First-principles data

| formula | case | theory | remark | SAM formation energy per molecule vs the unfunctionalized surface and gas-phase precursor (negative if exothermic) [eV] |
|---|---|---|---|---|
| 4H-polytype SiC(0001) with every topmost Si atom bearing one OH | ordered monolayer of the silanetriol C11H26O3Si (O-H* + R-Si(OH)3 → O-Si(OH)2R* + H2O, R = undecyl), 4.88 molecules per nm², 2 per cell | BEEF-vdW on rev-vdW-DF2 geometries | not checked against measurements; on the hexagonally stacked one of this polytype's two terraces; the silanes aren't cross-linked | 0.17 |